Compound & Symmetry & Case & Theory & Remark & Result \\
\hline
amorphous Si2N2O & - & reaction Si-N + H2 → Si-H + H-N of one molecule with one Si-N bond, lowest found in a search over such bonds & r²SCAN+rVV10 & this method missed its lab check on reaction energies; a learned potential made the glass & reaction energy ΔE referenced to the isolated molecule and the bare glass, negative if favorable -0.72 eV \\
β-silicon nitride & - & Os atom occupying a Si lattice site, charge 0, atom: N with 2 Si at 1.71 to 1.73 Å and 1 Os at 1.86 Å, 1.9 Å from the defect & HSE06 ΔSCF on r²SCAN geometries & such values missed their lab check & nitrogen 1s core-electron binding energy minus its value at the same site in the defect-free lattice 0.23 eV; N 1s binding energy minus its site-averaged value in the defect-free lattice -0.07 eV \\
wurtzite aluminum nitride & P6$_3$mc & H atom occupying a N lattice site, charge +2, no free-carrier scattering, 1e20 defects/cm³ & r²SCAN + T-matrix and Boltzmann transport & this method missed its lab check on dopants that give free carriers & mean phonon-defect scattering rate τ⁻¹ at 2 THz from the mass perturbation V$_M$ alone 0.024 ns⁻¹; mean phonon-defect scattering rate τ⁻¹ at 3 THz from the mass perturbation V$_M$ alone 0.12 ns⁻¹; mean phonon-defect scattering rate τ⁻¹ at 4 THz from the mass perturbation V$_M$ alone 0.35 ns⁻¹; mean phonon-defect scattering rate τ⁻¹ at 6 THz from the mass perturbation V$_M$ alone 1.6 ns⁻¹; mean phonon-defect scattering rate τ⁻¹ at 8 THz from the mass perturbation V$_M$ alone 7.4 ns⁻¹; mean phonon-defect scattering rate τ⁻¹ at 12 THz from the mass perturbation V$_M$ alone 6.0 ns⁻¹ \\
(101) surface of α-cristobalite SiO$_2$ with 4.9 Q³ silanols/nm² & - & band of the Si-H stretch of SiH2 bonded to two O (2 modes per cell) at the reacting site after the step O-SiH2I* + H2O → O-SiH2(OH)* + HI (earlier: SiH2I2 binds at O-H and loses I as HI), 1.6 nm² cell & r²SCAN+rVV10 & not checked against measurements; the product may have lower forms & IR band intensity per simulation cell (electric field along the surface normal) 55 km/mol \\
HfO$_2$ (amorphous, 6.7 surface OH per nm²) & - & C atom (bonded to 2 O and C) of intact adsorbed EtCOOH, coverage 0.84 per nm² & r²SCAN ΔSCF on r²SCAN+rVV10 geometries & not checked against measurements; one small patch, and a learned potential made the glass; less sure, as electrons probably drifted into a level that the hole pulls down & core-level C 1s binding-energy shift (relative to C bonded to 2 O and C in gaseous EtCOOH) -1.20 eV; final-state (screening) part of the C 1s shift (relative to C bonded to 2 O and C in gaseous EtCOOH) -1.93 eV \\
gaseous InMe(SMe)⁻ & - & singlet, anion of: (methanethiolato)(methyl)indium & ωB97X-D3(BJ) & - & Hirshfeld partial charge on indium -0.10 e; charge on the methyl ligand from Hirshfeld population analysis -0.40 e; Hirshfeld charge on the methanethiolato ligand -0.50 e \\
dissociation of BH$_2$N(C(CH$_3$)(NCH$_3$))(CH$_3$)* into Me-amd* and BH$_2$* on Ni(111) & - & Me-amd: N,N'-dimethylacetamidinate & rev-vdW-DF2 & not checked against measurements & ΔE$_{rxn}$ (species adsorbed separately) 0.61 eV \\
intermediate in the aqueous oxidation of the Si-Ge bond of Si(GeH3)(OH)2-GeH3 (a cluster model of SiGe) by HOCl & - & 3 further explicit waters, etchant at 1 mol/L, multistep oxidation; at this point: adduct & B3LYP-D4/C-PCM & - & Si–Ge(leaving group) distance 2.436 Å \\